First-principles data

r2SCAN gives Y₂Zn₂In₃ (space group Cmcm) an enthalpy of formation of -0.5 eV per atom.
r2SCAN predicts that Sc₆FeP₂ (space group Pmc2₁) has an enthalpy of formation of -0.8 eV per atom.
r2SCAN predicts that Ca2Au4Zn3Sn (space group P-4m2) has an enthalpy of formation of -0.5 eV per atom.
r2SCAN predicts that Ca₃PtAl₃Ge₂ (space group P-62m) has an enthalpy of formation of -0.8 eV per atom.